DFT results

Mg₂Nb₂S₇ (#12); DFT (PBEsol); bulk modulus: 40 GPa
CsK2InCl4 (P2/m); PET-OMAD-S (machine-learned potential); bulk modulus: 17 GPa
BaPtZn (#187); BLYP; bulk modulus: 53 GPa
Y2NiCuC (P4/mmm); MACE-MPA-0 (machine-learned potential); bulk modulus: 93 GPa
NaAgCdSiO₄ (#82); SevenNet-l3i5 (machine-learned potential); bulk modulus: 84 GPa
ordered Ga₀.₂Al₀.₈As (#44); GFN1-xTB (tight binding); bulk modulus: 65 GPa
LiYPdGe (#216); PET-OMat-S (machine-learned potential); bulk modulus: 88 GPa
Ta2WMoN4 (Amm2); PET-OMat-S (machine-learned potential); bulk modulus: 350 GPa
PbCdBr₂I₂ (#12); PET-OMat-S+D3(BJ) (machine-learned potential); bulk modulus: 15 GPa
Nb₂IrCo₃ (#166); PET-OMat-S (machine-learned potential); bulk modulus: 230 GPa
SrFeIrP₂ (#119); HSE06 hybrid DFT; bulk modulus: 104 GPa
SrCa₂PbTeSe₃ (#6); DFT (PBEsol); bulk modulus: 47 GPa
Y₃Ag₂ (#65); DFT (PBEsol); bulk modulus: 57 GPa
Ba3SrBi2O (Immm); HSE12+SOC; bulk modulus: 37 GPa
ScZrAl (#129); HSE06 hybrid DFT; bulk modulus: 85 GPa
RbZnSbCl6 (P312); PET-OMAD-S+D3(BJ) (machine-learned potential); bulk modulus: 18 GPa
W₃As₄ (#139); r2SCAN meta-GGA; bulk modulus: 142 GPa
Ag₂HgSiS₃Te (#8); MACE-MPA-0 (machine-learned potential); bulk modulus: 38 GPa
ordered Sr₀.₅Ca₀.₅SnTe₂ (#10); PET-OMat-S (machine-learned potential); bulk modulus: 36 GPa
Al5N2P3 (R3m); HSE03; bulk modulus: 112 GPa
Al₅N₂P₂As (#160); PET-OMat-S (machine-learned potential); bulk modulus: 95 GPa
PdNiGeSi (#31); PET-OMat-S (machine-learned potential); bulk modulus: 135 GPa
Ba3Zr2SnO9 (P-3m1); DFT (PBEsol); bulk modulus: 160 GPa
Ba₂MgCaSe₄ (#10); DFT (PBEsol); bulk modulus: 47 GPa